Computed values

## Ce₃PuO₄Cl₄ [P4mm, No. 99]
r2SCAN+U results
m_e*: 5.30 m_e

## Cs₄EuMg₃F₁₂ [R3̄m, No. 166]
r²SCAN results
m_e*: 0.47 m_e

## Ba2N2Se [C2/c]
r2SCAN+rVV10 results
m_e*: 1.10 m_e

## BaGe₇P₁₂ [R3̄, No. 148]
r²SCAN results
m_e*: 0.83 m_e